Calculated properties

Within PW91, magnesium oxide (-0.75% axial strain in the [110] direction) is found to have a CBM effective mass of 0.34 m_0.
Within r²SCAN+D3(BJ), a 2D sheet of BiSbSe3 is found to have a theoretical bandgap of 0.90 eV.